Simulation summary

Crystal	Symmetry	System	Method	Remark	Result
CuPt$_{3}$Co$_{2}$(101) surface	P4/mmm	d$_{slab}$ = 5.2 Å	GGA-PBEsol	-	D(E) averaged from about 0.2 eV below to about 0.2 eV above E$_{F}$ 1.159 states/eV per atom; spin polarisation in the vicinity of the Fermi level -46.20 %; largest local magnetic moment (spin contribution) 2.043 μB
In$_{2}$ZnSc	Cmcm	neutral In vacancy, vs. pure elements, 32 atoms/cell	PET-OMat-S (machine-learned potential)	-	E$_{form}$ 0.9 eV
AlZnZr$_{2}$	I4/mmm	-	GGA-PBEsol	-	D(E) averaged from about 0.4 eV below to about 0.4 eV above E$_{F}$ 0.733 states/eV per atom
Sr2CaAg2Al7	C2/m	neutral Sr vacancy, 36-atom cell	HSE	-	D(E) averaged from about 0.4 eV below to about 0.4 eV above E$_{F}$ 0.358 states/eV per atom
NiPdCoFe(110) surface	P4mm	d$_{slab}$ = 5.4 Å	HSE	-	D(E) averaged from about 0.2 eV below to about 0.2 eV above E$_{F}$ 0.321 states/eV per atom; spin polarisation in the vicinity of the Fermi level -20.09 %; largest local magnetic moment (spin contribution) 3.422 μB
NaGaSi	P63/mmc	-	SevenNet-0 (machine-learned potential)	without LO-TO splitting	highest-frequency Γ mode without LO–TO splitting 318 cm-1
Tl$_{2}$Po	P3	Sb at the Po position (site 1 of 3), 11.1% Sb substitution	rVV10	doubtful: the moment doesn't fit the electron count, so bands are partly filled on this k-mesh	total magnetic moment per cell 0.617 μB; largest local magnetic moment (spin contribution) 0.140 μB
ordered Ta$_{0.5}$Nb$_{0.5}$W$_{3}$	P4/mmm	neutral Nb-on-Ta antisite, vs. pure elements, 32 atoms/cell	HSE	doubtful: it includes the strain energy of another functional's geometry	E$_{form}$ 0.1 eV